amorphous Ga-Zn oxide (Ga:Zn = 2:1), Ga atom (bonded to 4 O; 3.92 Å from the defect) at interstitial H (charge -1; as a hydroxyl; nearest metals Ga at 2.4 Å, Zn at 2.4 Å, Ga at 2.7 Å, Ga at 2.9 Å and Ga at 2.9 Å) by LAK on r²SCAN geometries (remark: such values missed their lab check; a learned potential made the glass; metals trap two of the electrons, and in HSE06 such forms are almost never as stable as charge +1; includes a lasting rearrangement of the glass) -> quadrupole coupling C_Q of ⁷¹Ga -10.6 MHz
gas-phase dissociation HfF4(NHMe2) → HfF3(NHMe2) + F by PBE0-D3(BJ)//ωB97X-D3(BJ) (remark: not checked against measurements) -> bond dissociation energy at 0 K 6.85 eV